Simulation summary

Sc3HfC2S2 (P3m1), neutral C vacancy (next to 3 Hf and 3 Sc), 32-atom cell by PBEsol -> electronic DOS in a window of about ±0.4 eV centered on the Fermi energy 0.297 states/eV per atom
FeCo6Ni2 intermetallic, (001) thin film, ~10 Å thick, indexed on the ordered crystal's axes, outermost Co replaced by Mn by HSE06 -> computed band gap 0.00 eV
monoclinic MnAg4Pt4 intermetallic (Cm) by r²SCAN (remark: doubtful: it includes the strain energy of another functional's geometry) -> enthalpy of mixing ΔH_mix from the I4/mmm end members MnPt8 and MnAg8 -22.14 meV/atom
Ag2Cu2O3 (C222) by r2SCAN+D3(BJ)-ATM -> net spin magnetisation per cell 7.956 μ_B, maximum local spin moment 0.644 μ_B